Calculated properties

Crystal & System & Method & Remark & Vertical charge transition level (charge 0 to -1) above the valence-band maximum of 4H-SiC [eV] & Reorganization energy in the final charge state, q = 0 → -1 [eV] & Vertical charge transition level (charge -1 to 0) above the valence-band maximum of 4H-SiC [eV] & Reorganization energy in the final charge state, q = -1 → 0 [eV] & Mass-weighted atomic displacement on charge capture or emission, ΔQ (0/-1) [amu^½ Å] \\
\hline
near-interface Al_Si in SiO$_{2}$/4H-SiC (polar faces) & within the 4H-SiC layer, 1.4 Å from its C-polar (000-1) face adjoining SiO$_{2}$ at interface 2, site bonded to 4 C & hybrid DFT (HSE06) & one site in one model; this method missed its lab check & 1.60 & 0.70 & 0.34 & 0.56 & 1.1 \\